Calculated properties

HSE06-D3(BJ)//r²SCAN+rVV10 gives the reaction Ru(dmbd)(CO)2* + H2 → Ru(dmbd)(CO)(H2)* + CO on HfO2 (amorphous, 6.7 OH/nm²) with the adsorbate from Ru(dmbd)(CO)3 → Ru(dmbd)(CO)2* + CO (1.19 nm² cell) (remark: not checked against measurements; one patch of a glass that a learned potential made; the ligand could probably leave far faster unaided; the precursor's own reaction is doubtful) an energy barrier with respect to the adsorbed state of 1.77 eV and a saddle-point energy relative to the isolated reactants of 1.64 eV.
rev-vdW-DF2//r²SCAN+rVV10 gives the reaction C8H17S* → C8H16 + SH* at a full inhibitor layer of 1-octanethiol (bound by OctSH → C8H17S* + ½ H2; 5.6 per nm²) on pristine TiN(100) (1.78 nm² cell) (remark: r2SCAN+rVV10 missed its lab check on layers' densities and losses) a kinetic barrier of 2.91 eV, a reaction energy with products adsorbed of 1.25 eV, an overall reaction energy to the desorbed, non-interacting products of 1.68 eV and a byproduct desorption energy, E_des of 0.43 eV.
rev-vdW-DF2//r²SCAN+rVV10 predicts that the reaction Ru(dmbd)(CO)3 → Ru(dmbd)(CO)2* + CO (Ru(dmbd)(CO)3 = tricarbonyl(2,3-dimethylbutadiene)ruthenium) on NH2/H-terminated Si(100)-(2×1) (one of each per dimer, all NH2 on the same side of the dimer row) (1.18 nm² cell) (remark: r2SCAN+rVV10 missed its lab check on barriers) has an energy barrier with respect to the adsorbed state of 1.61 eV and a saddle-point energy relative to the isolated reactants of 1.05 eV.
r²SCAN+rVV10 gives the reaction Mo(NMe2)4 → C8H23MoN4* + H* (by C-H scission; Mo(NMe2)4 = tetrakis(dimethylamido)molybdenum) on disordered RuO2 layer on Ru(0001), with 3.8 OH per nm² (a model of ruthenium's native oxide) (1.57 nm² cell) (remark: this method missed its lab check on barriers; includes a change of the surface's moments; includes a rearrangement of the surface; one patch of a glass that a learned potential made) an energy barrier with respect to the adsorbed state of 0.73 eV.
HSE06-D3(BJ)//r²SCAN+rVV10 gives the reaction MoH2(C5H5)* + H2 → MoH3(C5H5)* + H* (with that H on an atom that held the fragment) on methylated amorphous SiO2 (a model of SiOCH), with 2.8 Si-CH3 and 1.4 OH per nm², carrying the product of O-H* + MoCp2H2 → O-MoH2(C5H5)* + CpH (1.45 nm² cell) (remark: not checked against measurements; one patch of a glass that a learned potential made; the slab may have a lower form) an energy barrier with respect to the adsorbed state of 1.40 eV, a saddle-point energy relative to the isolated reactants of 1.13 eV and a reaction energy to the adsorbed products, relative to the separated reactants of 1.02 eV.
ωB97M-V//r²SCAN+rVV10 predicts that the reaction N-H* + Ir(acac)3 → N-Ir(acac)2* + Hacac (Ir(acac)3 = tris(acetylacetonato)iridium) on a-Si3N4 with an areal density of 4.3 per nm² for NH2 and 4.3 per nm² for NH (2.33 nm² cell) (remark: r2SCAN+rVV10 missed its lab check on barriers; its edge-sharing tetrahedra may be unusually reactive; one patch of a glass that a learned potential made; the slab has a lower form) has an energy barrier with respect to the adsorbed state of 1.75 eV and a saddle-point energy relative to the isolated reactants of 0.57 eV.
r²SCAN+rVV10 gives the reaction Ge-H* + PH2(tBu) → Ge-PH2* + isobutane (PH2(tBu) = (tert-butyl)phosphine) on 2×1 reconstruction of the Si0.5Ge0.5 (100) surface terminated with one hydrogen per dimerized atom (1.22 nm² cell) (remark: this method missed its lab check on barriers; a lower path may exist; a structure isn't fully relaxed; one random arrangement of the alloy) an energy barrier with respect to the adsorbed state of 2.93 eV and a saddle-point energy relative to the isolated reactants of 2.58 eV.
r²SCAN+rVV10 gives the reaction C2H5S* → C2H4 + SH* at a full inhibitor layer of diethyl disulfide (bound by Et2S2 → 2 C2H5S*; 2.5 per nm²) on clean Ru(0001) (1.57 nm² cell) (remark: this method missed its lab check on layers' densities and losses; a higher saddle may lie on the way; the saddle may be that of another motion) a kinetic barrier of 1.59 eV.